Computed values

PET-OMat-S (machine-learned potential) predicts that Pb4S3Se [Pmmn] has a formation energy from the elements of -0.5 eV atom⁻¹.

DFT (r2SCAN) gives W$_{2}$CuAl [Pmmm, orthorhombic] a formation energy from the elements of 0.2 eV atom⁻¹.

vdW-DF2 predicts that Zn$_{3}$In$_{3}$AsP$_{2}$Te$_{3}$ [Cm, monoclinic] has a formation energy from the elements of -0.4 eV atom⁻¹.

DFT-PBEsol predicts that Sr$_{2}$Mn$_{4}$PbGe$_{3}$ [Amm2, orthorhombic] has a formation energy from the elements of -0.2 eV atom⁻¹.

rev-vdW-DF2 gives Te$_{2}$P$_{2}$Se [R-3m, rhombohedral] a formation energy from the elements of 0.1 eV atom⁻¹.

hybrid DFT (HSE06) predicts that La2 Mg1 N1 Tl1 [P4/mmm] has a formation energy from the elements of -0.8 eV atom⁻¹.

MACE-MPA-0 (machine-learned potential) predicts that LuAg2GaS4 [I-4] has a formation energy from the elements of -0.8 eV atom⁻¹.

r²SCAN+D3(BJ)-ATM gives In$_{5}$As$_{4}$Sb [I-4m2, tetragonal] a formation energy from the elements of -0.3 eV atom⁻¹.